Formula, Space group, Functional, Remark, Formation energy [eV/atom], measured
CaLa3Pd2Zn4, C2, DFT-PBEsol, -, -0.48, -
HfNb5Pd2, Immm, DFT-PBEsol, -, -0.13, -
TiNbGe, I4/mmm, DFT-PBEsol, -, -0.58, -
BaTiTa2O8, C2/m, MS0, doubtful: it includes the strain energy of another functional's geometry, -3.08, -
ScAgSe2, R3m, RPA@r²SCAN, -, -1.24, -
Cu2HfAs2, P-3m1, r²SCAN-L, -, -0.43, -
ZrNi2Si2, I4/mmm, WC, -, -0.88, -
chalcopyrite GaAlN2, -, SCAN, doubtful: it includes the strain energy of another functional's geometry, -1.09, -
Sc2O2S, P63/mmc, DFT-PBEsol, -, -3.15, "formation enthalpy = -1828 kJ/mol (hexagonal, 298 K)"
NbTeSe4, C2/c, HSE06+D3(BJ), -, -0.37, -
Ca2MgBiAs, Cmc21, r²SCAN+D3(BJ), doubtful: it includes the strain energy of another functional's geometry, -1.06, -
AgAlSnTe2S2, C2, BEEF-vdW, -, -0.44, -